We ran r2SCAN on La3BiO6 in No. 206 (remark: the crystal is unstable) and found that its energy liberated by reaction with solid Al is 5.91 eV per Al atom.

We ran r2SCAN on Ag3O in No. 162 and found that its energy liberated by reaction with solid Al is 7.70 eV per Al atom and its relative mass increase Δm/m0 for the first Al uptake step is 4.0 %.

When Mg3Al in Pm-3m is calculated with r2SCAN (remark: the crystal is unstable), the energy liberated by reaction with solid Al is 0.14 eV per Al atom.

We ran r2SCAN on Li2PtAl in No. 216 and found that its energy liberated by reaction with solid Al is 0.79 eV per Al atom and its relative mass increase Δm/m0 for the first Al uptake step is 11.4 %.

We ran r2SCAN on LaSi2 (lanthanum disilicide) in No. 191 (remark: the crystal is unstable) and found that its energy liberated by reaction with solid Al is 0.24 eV per Al atom.

When trirutile nickel antimonate is calculated with r2SCAN, the energy liberated by reaction with solid Al is 5.19 eV per Al atom and the relative mass increase Δm/m0 for the first Al uptake step is 9.0 %.

When YCoC in No. 131 is calculated with r2SCAN, the energy liberated by reaction with solid Al is 0.90 eV per Al atom and the relative mass increase Δm/m0 for the first Al uptake step is 18.8 %.

When ThSi2 in P6/mmm is calculated with r2SCAN, the energy liberated by reaction with solid Al is 0.01 eV per Al atom and the relative mass increase Δm/m0 for the first Al uptake step is 9.4 %.

When Ta3Al2C in No. 213 is calculated with r2SCAN, the energy liberated by reaction with solid Al is 0.39 eV per Al atom and the relative mass increase Δm/m0 for the first Al uptake step is 4.4 %.

We ran r2SCAN on Co3Ni in P63/mmc and found that its energy liberated by reaction with solid Al is 1.45 eV per Al atom and its relative mass increase Δm/m0 for the first Al uptake step is 3.8 %.

When LaInO in No. 129 is calculated with r2SCAN (remark: the crystal is unstable), the energy liberated by reaction with solid Al is 2.26 eV per Al atom.

We ran r2SCAN on GaTi3N2 in No. 194 (remark: the crystal is unstable) and found that its energy liberated by reaction with solid Al is 0.30 eV per Al atom.